RPBE on rescaled r²SCAN geometries gives a free-standing wire, 0.87 nm across and running along [100], of PtAl (space group P2_13, cubic) (wire stoichiometry Al10Pt10, 20 atoms in the 1D unit cell) (remark: this method missed its lab check on elements' work functions) a work function Φ of 4.53 eV.